DFT results

AM05 gives a V$_\text{Cu}^{0}$ center in ordered CuGa$_{0.5}$Al$_{0.5}$O$_2$ (space group #12) (under +2.4% of biaxial strain in the (10-10) plane, 32-atom cell, from the pure elements) (remark: doubtful: it includes the strain energy of another functional's geometry) a formation enthalpy of 1.14 eV.